Simulation summary

initially clean diamond(100)-(2×1) with symmetric dimers after adsorption of 19.8 F atoms per nm², 1.01 nm² cell
functional: r2SCAN+rVV10
remark: a rebuilt layer, which a real surface needn't reach; from a provisional projection; r2SCAN+rVV10's magnetism here may be an artefact; this coverage is unstable against its neighbours, or a lower structure was missed
ICOHP_avg,before of retained C–C back bonds for surface C that ends up bonded to 1 added F: -12.84 eV
avg. ICOHP (C–C back bonds, intact), after modification, surface C bound to 1 added F: -10.19 eV

4H-SiC(0001) with 1 ML of OH atop Si, after OH-to-Cl exchange at 6.1 sites per nm², 0.98 nm² cell
functional: r2SCAN+rVV10
remark: from a provisional projection; on the hexagonally stacked one of this polytype's two terraces; the starting surface has a lower form
average Si-C back-bond ICOHP before surface modification (bonds that stay intact, surface Si that receives 1 added Cl): -7.24 eV
average Si-C back-bond ICOHP after surface modification (unbroken bonds, surface Si with 1 added Cl): -7.11 eV